DFT results

Q: What does PBEsol + defect scattering theory give for a F interstitial in CoSi2 (cobalt silicide) in #225 (remark: not checked against measurements; may not be converged with the cell's size)?
A: The residual resistivity increase per at.% of defects, dilute limit is 14.5 μΩ cm per at.%.